wurtzite ZnO [P63mc], Sn on Zn's site next to a vacancy of Zn, charge 0, atom: Sn with 5 O at 1.93 to 2.26 Å, part of the defect
functional: r²SCAN
net Bader charge on Sn in the ground state: 2.38 e

non-crystalline Si3N4 with surface concentrations [NH2] = 4.3 nm⁻² and [NH] = 4.3 nm⁻², etch step (*N)3Si(NH2) + HF(g) → (*N)2SiF(NH2) + *NH (HF breaking the Si-N back bond), reacting Si initially has N nearest neighbors at 1.73, 1.73, 1.79 and 1.79 Å and loses its bond to the one at 1.79 Å, 1.16 nm² cell
functional: r2SCAN+rVV10
remark: one patch of a glass that a learned potential made; one site of one small amorphous model; the surface is metastable, as it has a lower form
energy of the highest occupied state of the initial slab, referenced to vacuum: -4.52 eV
LUMO level of the slab before the etch step (E_vac = 0): -0.78 eV

CH3CCH* → CH3CC* + H* on Ru(0001)
functional: rev-vdW-DF2
stretched C-H bond length in the TS geometry (bond breaking): 1.59 Å
transition-state imaginary-mode wavenumber with immobile slab atoms, sign dropped: 908 cm^-1
net Bader charge of the adsorbate at the transition state: -0.64 e
ZPE correction to Ea,fwd: -0.13 eV

SiGe cluster model Ge(SiH3)2(OH)-H undergoing Ge-H oxidation by H2O2 in water, etchant conc. 1 M, single-step oxidation, 3 added explicit H₂O
functional: PBE0-D3(BJ)/SMD//B3LYP-D4
remark: this method missed its lab check; the change with temperature is unreliable; B3LYP-D4 and ωB97M-V disagree, so the saddle may be misplaced; ωB97M-V's barriers for Ge and SiGe are far above those from measured etch rates
per-bond log10 TST rate (rate in s⁻¹) for 1 M etchant at T = 80 °C: -6.3

gas-phase dissociative ionization e⁻ + Ge(NHMe)4 → Ge(NHMe)3⁺ + NHMe + 2 e⁻
functional: ωB97M-V//ωB97X-D3(BJ)
remark: not checked against measurements
thermochemical onset at 0 K: 9.08 eV

a 5-atom Mn cluster on TiN(111), with a full layer of NH in the places of the next N, unreacted with the surface
functional: RPBE
remark: the same calculation in r2SCAN+rVV10 missed its lab check; a larger cell may hold a lower, longer shape; rests on an intact structure that is metastable against reacting with the surface; an idealized termination
energy of the heaped or upright form less the flat-lying form: -0.83 eV

AlMe2Cl adsorbed on α-cristobalite SiO2(101) with 2.4 OSiMe3 and 2.4 OH per nm², molecular adsorbate, areal density 0.61 nm⁻²
functional: ωB97M-V//r2SCAN+rVV10
remark: not checked against measurements; distant slab atoms move, so it may depend on the cell's size; one of several forms of this termination
binding energy relative to ½ (Me2AlCl)2 in the gas phase (negative = more stable than the free molecule): -0.61 eV

TiAl2 [Cmmm], interstitial aluminum, in the setting with a < b
functional: PBEsol + defect scattering theory
remark: not checked against measurements; a host atom left its site as it relaxed; another form has nearly the same energy
isotropic average of the dilute-limit defect resistivity per at.%: 16.6 μΩ cm per at.%

HfZrO4 [P21], Si on O's site, an ordered alloy, on the 2a site with 2 Zr + 1 Hf + 1 O neighbours at a mean 2.21 Å
functional: r²SCAN
Bader charge on Si for defect charge state q = +6: 3.32 e
Bader charge on Si for defect charge state q = +2: 0.76 e
Bader charge on Si for defect charge state q = +1: 0.46 e
Bader charge on Si for defect charge state q = 0: -0.21 e
Bader charge on Si for defect charge state q = -2: -1.16 e

amorphous HfO2 (6.7 F nm⁻²), reaction Hf* + 4 F* + 2 H2(g) → Hf vacancy + HfH2F2(g) + 2 HF(g) at a top Hf atom (originally bonded to 5 F and 1 O), surface area of 1.19 nm² per cell
functional: ωB97M-V//r2SCAN+rVV10
remark: r2SCAN+rVV10 missed its lab check on which materials etch; one patch of a glass that a learned potential made; the surface is metastable, as it has a lower form
ΔE_rxn per atom removed (overall reaction): 8.68 eV

Th segregant at the Ta-terminated Ir(111)/WC-type TaN(0001) coincidence interface, area per solute 1.02 nm², supercell with 16:13 surface cells, rotation angle 13.9°, in-plane strains in TaN of 2.7% and 2.7%
functional: r²SCAN
remark: not checked against measurements; an idealized interface, with no sites tried inside the TaN; the host has moments that may be an artifact; the conductor would break within itself first
surface segregation energy E_seg^surf relative to substitution in bulk Ir, solute on the Ir fracture surface (negative if bound): -4.45 eV

gas-phase dissociative ionization e⁻ + B(tBu)Cl2 → B(tBu)Cl⁺ + Cl + 2 e⁻
functional: B2GP-PLYP-D3(BJ)//ωB97X-D3(BJ)
remark: not checked against measurements
thermochemical onset at 0 K: 11.49 eV

ZrO2, tetragonal, S.G. P42/nmc, 18.8% of cation sites occupied by Si, 0 GPa, Zr26Si6O64 quasirandom supercell, single configuration
functional: r²SCAN
remark: not checked against measurements; the tetragonal cell is distorted, and is tetragonal only on average
orientationally averaged ε∞: 4.70

a shorted capacitor of tetragonal (P4mm) PbTiO3 (001) between Pt(001) electrodes, 17 cation planes thick, ending in TiO2, fcc Pt strained to fit the film, abrupt single-domain model, with Nb in place of all the outermost cations at its top interface, at the top electrode
functional: LDA on r2SCAN+rVV10 geometries
remark: the same calculation in r2SCAN+rVV10 missed its lab check; a band edge may be pinned at the Fermi level; includes any change in the interface's bonding
ΔφBn on switching P from pointing toward the electrode to pointing away from it: -0.25 eV

gaseous Ru(acac)(CO), name: (acetylacetonato)(carbonyl)ruthenium
functional: ωB97M-V//ωB97X-D3(BJ)
remark: a ground state's spin is unsure; spin-contaminated
anion relaxation energy (E_relaxed − E_neutral geometry): -0.19 eV

gas-phase reaction HfCp(NMe2)3 + H2O → Hf(NMe2)3(OH) + CpH
functional: r2SCAN-D4//PBE0-D3(BJ)
remark: not checked against measurements; the barrier from the reactants' complex may be much higher
enthalpy of activation at 298 K (one step, relative to separated reactants): 47.0 kJ/mol